{"formula": "Sc2CS", "sg": "R3m", "xc": "PET-MAD-S 1.6 (machine-learned potential)", "remark": "without LO-TO splitting", "highest Γ-point phonon frequency [1/cm]": 655}
{"formula": "Pb2HfTiO6", "sg": "P4/mmm", "case": "at 4 GPa", "xc": "PBEsol", "cell volume per atom [A^3/atom]": 13}
{"formula": "Ag2TaNbO6", "sg": "R3", "case": "+3.6% biaxial strain in the (0001) plane, other dimensions held", "xc": "PBEsol", "avg. NN distance rNN [Å]": 2.041, "distance from silver to the closest atom in its first coordination shell [Å]": 2.519, "longest Ag bond length in the first coordination shell [Å]": 2.533}
{"formula": "Rh2NiCu2Al5", "sg": "C2/m", "case": "-0.8% uniaxial strain along [010]", "xc": "PBEsol", "theoretical E_gap [eV]": 0.0}